formula, space group, system, theory, mean distance to the nearest neighbour [Å], distance between the film's outermost nuclei [Å], shortest distance between two atoms [Å]
trigonal In₃PAs₂, "P3m1, No. 156", "(112̄0) slab, 4.3 Å film", GGA-PBEsol, 2.541, 2.786, 2.485